Simulation summary

formula; symmetry; system; method; remark; result
monoclinic cesium bisulfate; -; F-on-O substitution (site 3 of 4), substitution level 1/16; PBEsol; -; "lattice constant a 8.311 Å; lattice constant b 5.916 Å; lattice constant c 11.00 Å; mean distance from the doped site to its 2 nearest neighbours 1.712 Å; change in volume per atom 3.575 %"
SnGeS2; Pmc21; -; rev-vdW-DF2; -; volume 23 Å³/atom
(1 1 0)-oriented cubic aluminum arsenide surface; -; film thickness 12.2 Å; r²SCAN; -; "mean distance to the nearest neighbour 2.437 Å; distance between the film's outermost nuclei 10.47 Å; shortest distance between two atoms 2.417 Å"
In2Ga3P2Sb3; Imm2; -; r²SCAN; -; "density 5.266 g/cm³; mean distance to the nearest neighbour 2.498 Å; lattice constant a 4.283 Å; lattice constant b 21.10 Å; lattice constant c 6.045 Å; mean distance from In to its 4 nearest neighbours 2.698 Å"
Ti₂NbN₃; I4/mmm; -; r²SCAN; doubtful: it includes the strain energy of another functional's geometry; formation energy -1.7 eV/atom
arsenic selenide; C2/m; atomically thin sheet, N = 2 layers; revPBE+D3(BJ); -; ionization potential 5.0 eV
zinc chromite; I4₁/amd; -; revPBE; -; largest spin moment on one atom 2.635 μB
Cs2Rb2IrCuC4; P3m1; -; MACE-MPA-0 (machine-learned potential); -; "shear modulus (Hill average) 14.35 GPa; Young's modulus (Hill average) 37.19 GPa; highest zone-centre vibration of the computed cell 1709 cm⁻¹; energy of mixing from Rb4IrCuC4 and Cs4IrCuC4 in the P-3m1 structure 0.367 meV/atom"